First-principles data

Hf2O7Sc2 in Fd-3m, no. 227; DFT-PBEsol; average electron effective mass: 0.64 m₀